DFT results

| compound | case | functional | remark | result |
|---|---|---|---|---|
| H2* dissociation to 2 H* on C2H5/Ru(10-15) at a coverage of 5.9 C2H5/nm² | slab cell with a surface area of 1.35 nm² | harmonic transition-state theory on rev-vdW-DF2 | this method missed its lab check on clean surfaces' barriers; the layer rearranges into a lower form than its reference; the barrier may be too high, as the path starts above the reactants' lowest state; counts from the reactant's rearranged layer; the top may be too high, as its layer is in a higher form than the reactant's; the search may have missed a lower arrangement of the layer | log10 of the backward rate constant in s⁻¹ (300 °C, per site at unit coverages) 0.4 |
| reaction O2* → 2 O* on Mo/N-terminated β-Mo2N(001) | - | harmonic transition-state theory on optB88-vdW//rev-vdW-DF2 | the same calculation in rev-vdW-DF2 missed its lab check on barriers; it probably has a faster way to split; no saddle, as the path falls straight to the products; a reactant or product has no intact minimum | log10 of the backward rate constant in s⁻¹ (300 °C, per site at unit coverages) -19.7 |
| the reaction Al(CH3)3* + RhF6* → Al(CH3)3F* + RhF5* on Al/Rh-terminated RhAl(110) | - | harmonic transition-state theory on r²SCAN+rVV10//rev-vdW-DF2 | the same calculation in rev-vdW-DF2 missed its lab check on barriers; further bonds break past the saddle | log10 of the backward rate constant in s⁻¹ (300 °C, per site at unit coverages) -20.5 |
| AlH2I* → AlHI* + H* on Cu(111) | - | harmonic transition-state theory on r²SCAN+rVV10//rev-vdW-DF2 | the same calculation in rev-vdW-DF2 missed its lab check on barriers; an adsorbate has partly split | log10 of the backward rate constant in s⁻¹ (300 °C, per site at unit coverages) 11.5 |
| SiCl(CH3)2* → SiClCH3* + CH3* on Mo(110) | - | harmonic transition-state theory on rev-vdW-DF2 | this method missed its lab check on barriers; only an estimate, as no saddle converged; a reactant or product has no intact minimum | log10 of the backward rate constant in s⁻¹ (300 °C, per site at unit coverages) 7.9 |
| decomposition of adsorbed Al(CH3CH(CH2)CH3)3Cl to adsorbed Al(CH3CH(CH2)CH3)2Cl and adsorbed CH3CH(CH2)CH3 on IrAl(110) terminated by both Al and Ir | - | harmonic transition-state theory on RPBE//rev-vdW-DF2 | an adsorbate has partly split; the path may not begin at the reactant's pose; DFT didn't follow the whole path | log10 of the backward rate constant in s⁻¹ (300 °C, per site at unit coverages) 0.9 |
| the reaction Rh(EtCp)(cod)* → Rh(cyclo[C(CHCH3)CHCHCHCH])(cod)* + H* on Rh(111) | cod: 1,5-cyclooctadiene | harmonic transition-state theory on RPBE//rev-vdW-DF2 | - | log10 of the backward rate constant in s⁻¹ (300 °C, per site at unit coverages) 2.9; log10 of the reaction probability per collision from the gas (300 °C) -13.4 |
| surface reaction IrHCl2* + H* ⟶ IrCl2* + H2* on the Ir(111) slab | - | harmonic transition-state theory on optB88-vdW//rev-vdW-DF2 | the same calculation in rev-vdW-DF2 missed its lab check on barriers; a bond is so stretched that an adsorbate may be little more than its pieces; only an estimate, as no saddle converged | log10 of the backward rate constant in s⁻¹ (300 °C, per site at unit coverages) 8.4 |